Calculated properties

Ba3HfMn2O9 (space group No. 164), +3% shear strain between [0001] and [11-20]; mBJ; largest local magnetic moment (spin contribution) 2.509 μ_B
Sr2RuFeO6 (space group C2/m), -0.5% uniaxial strain along [100]; BEEF-vdW (remark: doubtful: the result may owe much to the strain of another method's geometry); largest local magnetic moment (spin contribution) 3.718 μ_B
F6InSbV (space group No. 143), spins parallel; MS1; largest local magnetic moment (spin contribution) 2.664 μ_B
BaFe2O6Sr (space group No. 123), spins 120° spiral; DFT-PBEsol; largest local magnetic moment (spin contribution) 2.778 μ_B
AgGaMn2Se4 (space group No. 121); DFT-HSE06 (remark: not the ground state); largest local magnetic moment (spin contribution) 4.507 μ_B
CsCrSb2S7 (space group C2), spins up-up-down; DFT-HSE06; largest local magnetic moment (spin contribution) 2.931 μ_B; ΔE relative to the FM-initialised state -0.220 meV per Cr atom
O6V2Zr (space group No. 8), spins parallel; DFT-r2SCAN; largest local magnetic moment (spin contribution) 1.114 μ_B
GdO3V (space group No. 221), on the lattice of PrVO3; v2-sregTM (remark: doubtful); largest local magnetic moment (spin contribution) 6.648 μ_B
Ba2O3V (space group No. 12); AM05; largest local magnetic moment (spin contribution) 2.275 μ_B
C10H10FeN4O10 (space group P-1), at 3 GPa; DFT-r2SCAN; largest local magnetic moment (spin contribution) 3.553 μ_B
antifluorite Cl6K2Re (space group No. 225), +1.5% uniaxial strain along [001]; DFT-r2SCAN (remark: not the ground state); largest local magnetic moment (spin contribution) 2.488 μ_B; E_strained − E_unstrained 0.243 meV/atom; longitudinal stress in uniaxial tension (+) or compression (−) 0.279 GPa; vs experimental value: unstrained Cl6K2Re (Fm-3m): ordered moment = 2.6 μB (for Re, neutron diffraction)
H2VO3 (space group C2/c), spins alternating (001) planes; DFT (LDA); largest local magnetic moment (spin contribution) 0.866 μ_B
F6GaInMn (space group No. 149); TASK; largest local magnetic moment (spin contribution) 4.698 μ_B
FeO6Sr2Y (space group No. 225); LAK; largest local magnetic moment (spin contribution) 2.751 μ_B
FeO4Sb (space group No. 109); AM05; largest local magnetic moment (spin contribution) 3.732 μ_B
Cs2MnF6 (space group P-3m1), +2% biaxial strain in the (0001) plane; B1WC; largest local magnetic moment (spin contribution) 2.818 μ_B